DFT results

At the one-shot HSE06 on r2SCAN+rVV10 orbitals and geometries level, a substrate-free HfO2 film 8 cation layers thick, cut parallel to the (-101) plane of the monoclinic P21/c crystal (biaxial strain ε = -3%, bare surfaces) (remark: not checked against measurements; the k-mesh can miss a band edge) shows a two-surface average ionization energy (IE) of 7.40 eV, a depth of the conduction band minimum below the vacuum level, averaged over both faces of 1.80 eV and a theoretical VBM–CBM gap (counting any surface states) of 5.60 eV. At the rev-vdW-DF2 level, H dopant at the coincidence-site-lattice interface between Cu(111) and two stacked graphene sheets (interfacial area of 0.66 nm² per solute, 12:13 surface-cell matching, rotated 16.1°, strains of -1.5% and -1.5% applied to the graphene) (remark: the same calculation in r2SCAN missed its lab check; an idealized interface, with no sites tried inside the graphene) shows a Rice-Wang work-of-separation change ΔW_sep per segregated atom ending up on the exposed graphene (positive if strengthening) of 1.69 eV. According to PBE0-D3(BJ) on r2SCAN+rVV10 geometries, the reaction Si-O + H2O → Si-OH + H-O of one molecule with one Si-O bond in densified amorphous SiO2 (at one 1.62 Å bond picked as typical, with the attacked Si bonded to 4 O, and the leaving O to 2 Si at an angle of 137° to the bond) (remark: barely checked against measurements; the glass is a bond-switching model; probably about 0.2 eV too low, to judge by coupled cluster on molecules; the attacked bond doesn't fully break) has a reaction barrier measured from the free molecule and the empty glass of 1.68 eV. At the r2SCAN on PBEsol geometries level, substitutional Mo on the Ru site at a prismatic ⟨a⟩ edge dislocation in Ru (No. 194) (b = 1/3⟨11-20⟩, ξ ∥ [0001], gliding on (1-100), periodic images of the defect 8.5 Å apart along the line) (remark: this method missed its lab check in other metals) shows a segregation energy to the dislocation, sign chosen so that positive means attraction of 0.38 eV. At the ωB97M-V//PBE0-D3(BJ) level, the gas-phase reaction SiMe3(SiH3) → SiMe3 + SiH3 shows a BDE at 298 K of 333.3 kJ mol⁻¹, a Gibbs energy change on reaction at 298 K and 1 bar of 285 kJ mol⁻¹, a Gibbs energy change on reaction at 500 K and 1 bar of 251 kJ mol⁻¹ and a Gibbs energy change on reaction at 700 K and 1 bar of 219 kJ mol⁻¹. At the r2SCAN+rVV10 level, the reaction O-H* + MoOCl4 → O-MoOCl3* + HCl at a full inhibitor layer of aniline (bound by aniline + OH* → C6H6N* + H2O; 4.5 per nm²) on a-Al2O3 slab with 7.2 surface OH per nm² (cell footprint 1.11 nm²) (remark: not checked against measurements; one patch of a glass that a learned potential made; the slab has a lower form) shows a reaction energy including product desorption, relative to the separated reactants of 1.99 eV. At the ωB97M-V//r2SCAN+rVV10 with a CCSD(T) cluster correction level, the reaction N-BCl2* + N2H4 → N-BCl(NHNH2)* + HCl (co-reactant's ligand exchange; following N-H* + BCl3 → N-BCl2* + HCl; the grafted B is bonded to one NH of the surface) on β-Si3N4(0001) terminated with 6.0 NH2 and 6.0 NH groups per nm² (cell cross-section 1.50 nm² parallel to the surface) (remark: r2SCAN+rVV10 missed its lab check on barriers) shows a barrier height referenced to the adsorbed state of 0.67 eV, an apparent activation energy (TS relative to the separated reactants) of -0.46 eV, a barrier for the back reaction of the adsorbed products of 0.11 eV and an Ea,overall incl. desorption (largest energy increase from any state to a later one) of 0.82 eV. According to LAK on r2SCAN geometries, an O atom (bonded to 1 Ga and 2 Zn; to 1 In, 1 Ga and 1 Zn without the defect; 1.48 Å from the defect) at interstitial H (charge -1; as a hydroxyl; nearest metals Zn at 2.4 Å, Zn at 2.6 Å, Ga at 2.7 Å, In at 2.8 Å and In at 2.8 Å) in amorphous oxide with a metal composition of In:Ga:Zn = 4:2:3 (remark: such values missed their lab check; a learned potential made the glass; metals trap two of the electrons, and in HSE06 such forms are almost never as stable as charge +1) has a C_Q(¹⁷O) of 3.65 MHz. At the r2SCAN+rVV10 level, Zr-substituted rutile TiO2 (1 Zr_Ti per 8-f.u. cell) ((001) epi film, biaxial strain -2%, SG C2/m, ideal rutile axes a ≤ b) (remark: this method missed its lab check; functionals disagree on whether it's polar; r2SCAN+rVV10 missed a lab check of how strain shifts anatase's soft mode; undoped rutile TiO2 comes out much too soft) shows a frequency of the a-polarised soft phonon of 18 1/cm, a frequency of the soft mode polarized along b of 18 1/cm, a polar soft-mode frequency ωSM along c of 54 1/cm, a soft-mode fraction of the ionic dielectric tensor component ε_ion,aa of 0.20, a fraction of the b-axis ionic permittivity due to the soft mode of 0.20 and a Δε_soft/ε_ion along c of 0.24. At the HSE06 on r2SCAN geometries level, an In atom (neighbours O at 2.03, 2.12, 2.14, 2.21 and 2.24 Å; nearest metal Zn at 3.04 Å; 4.92 Å from the defect) at an O vacancy holding one H (charge 0; as H on metal; the missing O was bonded to 2 In and 2 Zn; nearest metals In at 2.0 Å, Zn at 2.1 Å, In at 2.2 Å, Zn at 2.3 Å and Zn at 3.0 Å) in amorphous In-Zn oxide (In:Zn = 1:1) (remark: a learned potential made the glass; it may ionize in a larger cell; this form is never the stable one in HSE06) shows a local s spin magnetization inside the PAW sphere of 0.003 electrons, a p-orbital spin population in the atom's PAW sphere of 0.004 electrons and an on-site d spin population (PAW sphere) of 0.005 electrons. At the r2SCAN+rVV10 level, Zr-alloyed polar Pca2₁ HfO2 with Zr on 25% of cation sites (zero external stress, random alloy modelled by one Hf24Zr8O64 SQS) shows an average effective coordination number of Zr of 6.8, a mean bond length at Zr sites of 2.144 Å, an average effective coordination number of Hf of 6.8, a mean bond length at Hf sites of 2.133 Å, an average effective coordination number of O of 3.4 and a mean bond length at O sites of 2.134 Å. At the ωB97M-V without VV10//ωB97X-D3(BJ) level, gaseous In(PH3) (name: (phosphine)indium) shows a net dipole moment of 1.97 D.